Computed values

α-cristobalite SiO2(101) with 4.9 single silanols per nm², reaction O-In(NMe2)2* + H2O → O-In(NMe2)(OH)* + HNMe2 (co-reactant's ligand exchange; following O-H* + In(NMe2)3 → O-In(NMe2)2* + HNMe2; the grafted In is bonded to one O and one OH of the surface), 1.63 nm² cell | r2SCAN+rVV10 (remark: the starting surface has a lower form) | final length of the In-O bond formed in the reaction 2.01 Å | final length of the H-O bond formed in the reaction 0.99 Å
non-crystalline In–Ga–Zn oxide with [In]:[Ga]:[Zn] = 4:1:1, In atom (bonded to 5 O; 2.48 Å from the defect) at interstitial H (charge -1; as a hydroxyl; nearest metals In at 2.5 Å, In at 2.5 Å, Zn at 2.5 Å, In at 2.8 Å and In at 3.0 Å) | r2SCAN meta-GGA (remark: such values missed their lab check, which had only other elements; a learned potential made the glass; metals trap two of the electrons, and in HSE06 such forms are almost never as stable as charge +1; includes a lasting rearrangement of the glass; the sign means little, as η is near 1) | ¹¹⁵In quadrupolar coupling constant C_Q 209 MHz | asymmetry parameter η of the electric field gradient tensor 0.96